DFT results

1. gaseous [CoCl2]2: ωB97M-V//PBE0-D3(BJ) (remark: spin-contaminated; a ground state's spin is unsure) spin multiplicity 2S+1 of the electronic ground state 1
2. bare C54 TiSi2(001) surface, inhibitor layer of aniline (bound by aniline → C6H6N* + H*), 1.57 nm² supercell, coverage of 0.6 molecules/nm²: r2SCAN+rVV10 (remark: the slab has a lower form) vacuum level relative to the Fermi level, E_vac − E_F 3.71 eV
3. gaseous InCl2(OSiH3), name: dichloro(siloxo)indium: ωB97X-D3(BJ) Hirshfeld atomic charge of In 0.75 e, charge on each chlorine atom by Hirshfeld partitioning -0.22 e, Hirshfeld charge on the siloxo ligand -0.31 e
4. O2 adsorbed on the clean Ni(111) surface, molecular adsorbate, areal density 1.20 nm⁻²: r2SCAN+rVV10 (remark: at best metastable, as a reacted form is lower in r2SCAN+rVV10) min. d(O–Ni), adsorbate O to surface Ni 1.82 Å, largest change in O-O bond length on adsorption 0.249 Å
5. GaN (space group F-43m), Na in an interstitial site at the intrinsic (111) stacking fault, defect charge of +1: PBEsol on r2SCAN geometries (remark: not checked against measurements) minimum segregation energy over sites in the planar fault, for the side of the polar fault on which the defect has the lower energy, negative if bound to the fault -0.784 eV
6. the gas-phase dissociative electron attachment e⁻ + Se(OH)(OEt) → Se(OEt)⁻ + OH: PBE0-D3(BJ)//ωB97X-D3(BJ) (remark: not checked against measurements) thermochemical onset at 0 K 1.03 eV
7. reaction cyclo[C(CH2CH3)CHCH(O)CHCHCH]* → PhEt* + O* on Mo(111), PhEt: ethylbenzene: RPBE//rev-vdW-DF2 activation energy (E_a) relative to the adsorbed reactant state 0.28 eV
8. adsorbed iron cluster of 4 atoms on single-layer MoS2, lowest-energy geometry found, no chemical reaction with the support: rev-vdW-DF2 (remark: the same calculation in r2SCAN+rVV10 missed its lab check; rests on an intact structure that is metastable against reacting with the surface) single-atom removal energy, referenced to an isolated adatom on the surface 1.65 eV, dissociation energy into adsorbed 2-atom and 2-atom clusters 1.98 eV
9. gaseous VO(OMe)⁻, quartet, anion of: methoxooxovanadium: ωB97M-V//ωB97X-D3(BJ) (remark: the doublet is spin-contaminated, so the true gap may differ much) E_elec(S = 1/2) − E_elec(S = 3/2) 0.34 eV
10. gaseous VCl: PBE0-D3(BJ) dipole moment 4.40 D, energy of the highest-lying occupied molecular orbital -5.43 eV, calculated energy difference between the LUMO and the HOMO 3.07 eV, ZPE 2.4 kJ mol⁻¹, entropy at 298 K and standard pressure 255 J/(mol K), harmonic wavenumber of the strongest infrared band 396 cm^-1
11. gas-phase dissociative electron attachment e⁻ + Ru(C2Me2)(CO)3 → Ru(C2Me2)(CO)2⁻ + CO, C2Me2: 2-butyne: B2GP-PLYP-D3(BJ)//ωB97X-D3(BJ) (remark: not checked against measurements) thermochemical onset at 0 K 0.27 eV
12. amorphous HfO2 with 6.7 OH/nm², reaction O-H* + HfCp(NMe2)3 → O-Hf(C5H5)(NMe2)2* + HNMe2 (HfCp(NMe2)3 = (cyclopentadienyl)tris(dimethylamido)hafnium) at a full inhibitor layer of butanoic acid (bound by nPrCOOH + OH* → C4H7O2* + H2O; 5.0 per nm²), less one molecule per cell,, in-plane cell area 1.19 nm²: HSE06-D3(BJ)//r2SCAN+rVV10 (remark: not checked against measurements; a surface atom is drawn up, over an unknown barrier; one patch of a glass that a learned potential made) adsorbed-product state energy with respect to the isolated reactants 0.02 eV, ΔE, separated reactants → separated products -0.09 eV
13. Rh (space group Fm-3m), Os solute atom at an Rh lattice site, coherent TB on (111),: r²SCAN (remark: not checked against measurements) ΔE_seg (site adjacent to the fault plane, nearest position, negative = segregation favored) -0.044 eV
14. Cl on O's site in amorphous In-Zn oxide (In:Zn = 1:2), at an O site originally bonded to Zn at 1.88 Å, In at 2.03 Å, In at 2.05 Å, Fermi level at the conduction band minimum, against ½Cl2 and ½O2: HSE06 (relaxed in HSE06) (remark: a learned potential made the glass; not checked against measurements; one site in one model; the ion has left its site, so it's more like an interstitial near a neutral vacancy; includes a lasting rearrangement of the glass) E_f (q = -1) 2.55 eV
15. pristine TiN(100), MoCl5 adsorbed on a full inhibitor layer of butyltrihydroxysilane (bound by Si(nBu)(OH)3 → SiC4H11O3* + ½ H2; 5.6 per nm²), less one molecule per cell,, in-plane cell area 1.78 nm²: transition-state theory on rev-vdW-DF2//r2SCAN+rVV10 (remark: not checked against measurements; the adsorbed precursor is ionized, so this holds only at about one per cell; with estimated vibrations) Arrhenius E_des for intact molecular desorption at 400 °C 1.06 eV, log10 of the molecular desorption rate constant in s⁻¹ at 250 °C 6.6, log10 of the molecular desorption rate constant in s⁻¹ at 400 °C 8.9, log10 of the molecular desorption rate constant in s⁻¹ at 550 °C 10.3
16. low-density a-InGaZnO4 (ρ = 5.24 g/cm³), Ga atom (bonded to 4 O at 1.80 to 1.91 Å), melt-quench model no. 6, without defects: LAK on r2SCAN geometries (remark: such values missed their lab check; a learned potential made the glass) ⁷¹Ga quadrupole coupling constant (C_Q) -19.2 MHz
17. carbon-depositing step CNH2* → NH2* + C* on the (111) face of copper: rev-vdW-DF2 (remark: not checked against measurements) surface reaction energy ΔE, each adsorbate in its own cell 1.59 eV
18. ring-opening step cyclo[CCHCHCHCHCH]* -> CHCHCHCCHCH* on the Ru(10-11) surface: RPBE//rev-vdW-DF2 activation energy (E_a) relative to the adsorbed reactant state 1.09 eV
19. reaction IrCl(CO)3(g) + 3/2 SiH2Cl2(g) → IrSi(s) + 1/2 SiCl2(g) + 3 CO(g) + 3 HCl(g): rev-vdW-DF2 (remark: this method missed its lab check, putting depositions too far uphill) E_elec(products) − E_elec(reactants) 2.69 eV, ΔG at 200 °C with each gas at 1 bar -0.05 eV, ΔG at 300 °C with each gas at 1 bar -0.57 eV, ΔG at 400 °C with each gas at 1 bar -1.09 eV
20. gaseous TaClBr2, name: dibromochlorotantalum: ωB97X-D3(BJ) (remark: a ground state's spin is unsure) vibrational zero-point energy 0.069 eV
21. Ti on Ta's site in amorphous Ta50N32O18, mean over sites: RPBE on r2SCAN geometries (remark: not checked against measurements; a learned potential made the glass; sites were chosen for an easy hop of the host's atom) binding energy to a neighboring Ta vacancy (positive = attractive) -0.03 eV, vacancy exchange barrier with a neighboring Ta vacancy 1.03 eV, excess activation energy of vacancy-mediated hopping over Ta's own (hop barrier difference less vacancy binding) -0.38 eV
22. W_2 on 2D hexagonal BN (monolayer), lowest-energy geometry found, no chemical reaction with the support: HSE06+D3(BJ)//r2SCAN+rVV10 (remark: the same calculation in r2SCAN+rVV10 missed its lab check; the flat form isn't level) binding energy per atom relative to isolated adatoms (positive = bound) 1.74 eV, single-atom removal energy, referenced to an isolated adatom on the surface 3.47 eV, cluster binding energy per atom with respect to atoms in vacuum (> 0 if bound) 2.18 eV
23. SiO2 (space group P3121), α-quartz phase, tensile loading in the [2-1-10] direction, remaining stresses relaxed to zero: r²SCAN tensile Cauchy stress σ at a strain of 30% 41.0 GPa, tensile Cauchy stress σ at a strain of 32.5% 44.5 GPa
24. the reaction Al(CH3CH(CH2)CH3)2* → Al(CH3CH(CH2)CH3)* + CH3CH(CH2)CH3* on Al/Ni-terminated NiAl(110): harmonic transition-state theory on optB88-vdW//rev-vdW-DF2 (remark: the same calculation in rev-vdW-DF2 missed its lab check on barriers; the saddle has no imaginary mode on a rigid slab) log10(k_1/s⁻¹), forward step, T = 200 °C 6.1, log10(k_1/s⁻¹), forward step, T = 300 °C 7.1, log10(k_1/s⁻¹), forward step, T = 400 °C 7.8, lg(k_rev/s⁻¹) at 300 °C, site-normalised, unit coverages 11.3